DFT results

PBE0-D3(BJ) run on gas-phase reaction HfCl2(OH)2 → HfCl(OH)2 + Cl finished: Hf-Cl distance to the leaving ligand in the reactant = 2.341 Å, total Wiberg-Mayer bond order to the leaving ligand = 0.96, relaxed force constant of the bond that breaks = 234 N/m, Bader charge on the leaving ligand in the reactant = -0.66 e, electronic dissociation energy to unrelaxed fragments = 535 kJ/mol
RPBE//rev-vdW-DF2 run on CpH adsorbed on Si-terminated NbSi2(10-12) (remark: the same calculation in rev-vdW-DF2 missed its lab check) finished: adsorption energy (negative if bound) = -0.25 eV, formation energy (against CH4(g) and H2(g)) = 6.25 eV
DFT (PBEsol) run on titanium nitride (TiN) [Fm-3m], [011] step on the (100) surface, unreconstructed single-layer step, vicinal (9 -1 1) surface, terrace width 13.4 Å, second most stable edge termination in PBEsol at mid-range chemical potentials, lowest-coordinated atom Ti (CN 3), deficit of 0.5 N atoms per period relative to bulk and terraces, for the Ti atom with CN 3 (cutoff 2.53 Å) finished: outward displacement from the bulk site (normal to the vicinal surface) = -0.15 Å, mean change in its bond lengths from the bulk = -6.2 %, centre of its occupied d states (relative to the Fermi level) = -2.79 eV
rev-vdW-DF2 run on H/Si(001)-(2×1), band of the wag of SiH2 bonded to two Si (2 modes per cell) at the reacting site before the step H* + H* → H2(g) (with both atoms from the first of two neighbouring top atoms that aren't dimerised (SiH-H and SiH-H); each site atom also has an outer H), slab model with a cell area of 2.4 nm² (remark: not checked against measurements) finished: infrared intensity (per cell, field normal to the surface) = 0.0 km/mol
hybrid DFT (HSE06) run on InGaZnO4 [P2/m], W on In's site next to a vacancy of In, Ga and Zn ordered in rows, charge +1, spin 1/2, on the In site with 6 O at a mean 2.19 Å and the In site with 6 O at a mean 2.19 Å, about C1 symmetry, nucleus: Zn with 5 O at 1.97 to 2.20 Å, 2.02 Å from the atom with the most spin (remark: the isotropic part lacks core polarization) finished: isotropic ⁶⁷Zn hyperfine coupling a = -17.8 MHz, axial ⁶⁷Zn hyperfine coupling b (A∥ = a + 2b) = 1.95 MHz
ωB97M-V/C-PCM//B3LYP-D4 with no outer waters run on aqueous half-reaction [Sn(H2PO4)(OH)3(H2O)2] + 2 H⁺ + 2 e⁻ ⇌ [Sn(HPO4)(H2O)3] + 2 H2O, ligand, in any protonation state: phosphate (remark: the same calculation in ωB97M-V/SMD missed its lab check) finished: standard reduction potential vs SHE = 0.31 V
RPBE on r²SCAN geometries run on Si substituting for Ti in amorphous Ti35Al15N50, site-averaged (remark: not checked against measurements; a learned potential made the glass; some hops don't start from their lowest state; sites were chosen for an easy hop of the host's atom) finished: binding energy to a neighbouring Ti vacancy (positive if they attract) = 0.49 eV, barrier to hop into a neighbouring Ti vacancy = 1.01 eV, activation energy of the vacancy hop relative to Ti's own (barrier difference less binding) = -0.05 eV
DFT (r2SCAN) run on amorphous In-Ga-Zn-O (In:Ga:Zn = 5:1:6), O atom (bonded to 2 In and 2 Zn; 2.92 Å from the defect) at an O vacancy holding two H (charge +2; as one H on metal and a hydroxyl; the missing O was bonded to 1 In and 3 Zn; nearest metals Zn at 1.8 Å, In at 2.0 Å, Zn at 2.4 Å, Zn at 2.4 Å and In at 3.6 Å) (remark: such values missed their lab check; a learned potential made the glass; includes a lasting rearrangement of the glass; the sign means little, as η is near 1) finished: quadrupole coupling C_Q of ¹⁷O = 1.47 MHz, field-gradient asymmetry η = 0.98